At the r²SCAN level, the Ni2YbGe2(101) surface in I4/mmm (top layer Yb, then Ni) shows a work function of 2.6 eV.